Simulation summary

| compound | space group | theory | width of hyperbolic range [eV] | mean interband ε2 from 800 to 2500 nm |
|---|---|---|---|---|
| AlNb2Zr | Cmcm | r²SCAN | 0.00 | 47 |
| Cd3La2Sn3 | Pmmm | r²SCAN | 0.00 | 46 |